Computed values

A (010)-oriented surface of orthorhombic ScRhGe in Pnma, #62 (film thickness 6.2 Å) was studied in DFT-PBEsol, where its density of states within about 0.2 eV of the Fermi level equals 0.626 states/eV per atom.

Within WC, the (100) surface of VWMoGe6 in Fmm2 (4.6 Å film) is found to have a density of states within about 0.2 eV of the Fermi level of 0.662 states/eV per atom.

Within DFT (r2SCAN), a (10-10)-oriented surface of trigonal Ag5Cu4 in P31m, #157 (film thickness 4.1 Å) (remark: doubtful) is found to have a density of states within about 0.2 eV of the Fermi level of 0.367 states/eV per atom.

Within vdW-DF3-opt1, a (100)-oriented surface of tetragonal TiMo8 in I4/mmm, #139 (film thickness 9.4 Å) is found to have a density of states within about 0.2 eV of the Fermi level of 0.852 states/eV per atom.

Within hybrid DFT (HSE06), a (010)-oriented surface of triclinic Rh2Pd13 in P-1, #2 (film thickness 11.6 Å) is found to have a density of states within about 0.2 eV of the Fermi level of 0.576 states/eV per atom, a spin polarisation near the Fermi level of -66.57 % and a largest spin moment on one atom of 1.677 μB.

Within DFT (r2SCAN), a (11-20)-oriented surface of hexagonal ScAuIn in P-6m2, #187 (film thickness 7.0 Å) is found to have a density of states within about 0.2 eV of the Fermi level of 0.664 states/eV per atom.

Within DFT-PBEsol, a (001)-oriented surface of orthorhombic YGeBi in Cmcm, #63 (film thickness 6.2 Å) (remark: doubtful) is found to have a density of states within about 0.2 eV of the Fermi level of 0.677 states/eV per atom.

Within DFT-PBEsol, the (100) surface of NbSn2 in I4/mmm (9.1 Å film) is found to have a density of states within about 0.2 eV of the Fermi level of 0.845 states/eV per atom.

Within DFT-PBEsol, a (100)-oriented surface of tetragonal HfZrAg in P4/nmm, #129 (film thickness 7.7 Å) is found to have a density of states within about 0.2 eV of the Fermi level of 0.942 states/eV per atom.

Within DFT (r2SCAN), a (001) thin film of MgRuO4 (t_film ≈ 8 Å, surface ∥ parent {101}_tet, Se replacing the outermost O) is found to have a density of states within about 0.2 eV of the Fermi level of 0.426 states/eV per atom, a spin polarisation near the Fermi level of 28.61 % and a largest spin moment on one atom of 1.248 μB.

Within HSE03, a (110)-oriented surface of orthorhombic IrGe in Pnma, #62 (film thickness 4.5 Å) is found to have a density of states within about 0.2 eV of the Fermi level of 0.629 states/eV per atom.

A 2D form of monoclinic HfTaNb2S8 in C2/m, #12 (thickness 1 layer) was studied in HSE06+D3(BJ), where its density of states within about 0.2 eV of the Fermi level equals 0.269 states/eV per atom.

Within DFT (r2SCAN), a (010)-oriented surface of orthorhombic V5Ge in Cmmm, #65 (film thickness 12.2 Å) is found to have a density of states within about 0.2 eV of the Fermi level of 1.049 states/eV per atom.

A (110) thin film of Ba2MgAu (roughly 8 angstroms thick, using the ordered phase's crystallographic axes, outermost gold atoms replaced by silver) was studied in DFT-PBEsol, where its density of states within about 0.2 eV of the Fermi level equals 1.128 states/eV per atom.

Within hybrid DFT (HSE06), a (10-10)-oriented surface of hexagonal MgYAl in P6_3/mmc, #194 (film thickness 8.7 Å) is found to have a density of states within about 0.2 eV of the Fermi level of 0.843 states/eV per atom.

orthorhombic Hf2ZnC in Cmcm, #63 was studied in DFT (r2SCAN), where its density of states within about 0.2 eV of the Fermi level equals 0.373 states/eV per atom.

Within DFT (r2SCAN), monoclinic Sc4Te4Se in C2/m, #12 is found to have a density of states within about 0.2 eV of the Fermi level of 0.448 states/eV per atom.

A (11-20)-oriented surface of rhombohedral Co5NiCu in R3m, #160 (film thickness 6.1 Å) was studied in r²SCAN+rVV10, where its density of states within about 0.2 eV of the Fermi level equals 0.797 states/eV per atom, its spin polarisation near the Fermi level equals -63.18 % and its largest spin moment on one atom equals 2.129 μB.

Within optB88-vdW, a (010) thin film of Y2ScRh3 (film thickness ~14 Å, {110}-oriented with respect to the parent cubic axes, Ir in place of the outermost Rh) is found to have a density of states within about 0.2 eV of the Fermi level of 0.553 states/eV per atom.

A (110)-oriented surface of orthorhombic ScIrGa2 in Cmcm, #63 (film thickness 7.7 Å) was studied in DFT-PBEsol, where its density of states within about 0.2 eV of the Fermi level equals 0.599 states/eV per atom.

Within WC, the (100) surface of BaGa2Ge2 in I4/mmm (17.8 Å film) is found to have a density of states within about 0.2 eV of the Fermi level of 0.392 states/eV per atom.

A 2D form of monoclinic NbMo3S8 in Cm, #8 (2-layer) was studied in r²SCAN+D3(BJ), where its density of states within about 0.2 eV of the Fermi level equals 0.282 states/eV per atom.

The (100) surface of SrMg4Ga2 in Cmmm (9.0 Å film) was studied in DFT-PBEsol (remark: doubtful), where its density of states within about 0.2 eV of the Fermi level equals 0.518 states/eV per atom.

Within mTASK, monoclinic NiCu4Al2 in Cm, #8 is found to have a density of states within about 0.2 eV of the Fermi level of 0.289 states/eV per atom.

A (11-20)-oriented surface of rhombohedral Zr3C2 in R-3m, #166 (film thickness 5.0 Å) was studied in DFT (LDA), where its density of states within about 0.2 eV of the Fermi level equals 0.772 states/eV per atom.

Within DFT-PBEsol, a (100) film of Hf4Ru3Ir (about 11 Å thick ({110} on the underlying cubic axes), with Fe for the outermost Ru) is found to have a density of states within about 0.2 eV of the Fermi level of 0.639 states/eV per atom, a spin polarisation near the Fermi level of -22.86 % and a largest spin moment on one atom of 1.087 μB.

Within hybrid DFT (HSE06), a (010)-oriented surface of orthorhombic Nb3Mo2Ru in Cmmm, #65 (film thickness 13.5 Å) (remark: doubtful) is found to have a density of states within about 0.2 eV of the Fermi level of 0.490 states/eV per atom.

Within DFT-PBEsol, a (001)-oriented surface of tetragonal Hf5N4 in I4/m, #87 (film thickness 9.1 Å) is found to have a density of states within about 0.2 eV of the Fermi level of 0.417 states/eV per atom.

Within DFT (r2SCAN), the (100) surface of ThPd2Ge2 in I4/mmm (6.4 Å film) is found to have a density of states within about 0.2 eV of the Fermi level of 0.593 states/eV per atom.

Within hybrid DFT (HSE06), a (11-20)-oriented surface of rhombohedral Hf2CSn in R3m, #160 (film thickness 8.2 Å) is found to have a density of states within about 0.2 eV of the Fermi level of 0.351 states/eV per atom.

The (10-10) surface of BaTiBi3 in P63/mmc (19.5 Å film) was studied in BEEF-vdW, where its density of states within about 0.2 eV of the Fermi level equals 0.637 states/eV per atom.

TiCuB in Cmcm was studied in hybrid DFT (HSE06), where its density of states within about 0.2 eV of the Fermi level equals 0.257 states/eV per atom.